{"formula": "rhombohedral cadmium nickel oxide (CdNi4O8)", "sg": "R-3m", "case": "(0001) slab", "xc": "r²SCAN", "surface energy σ [J/m^2]": 0.87}
{"formula": "orthorhombic potassium copper zirconium telluride (K2Cu2ZrTe4)", "sg": "Fmm2", "case": "(110) slab", "xc": "r²SCAN+rVV10", "surface energy σ [J/m^2]": 0.27}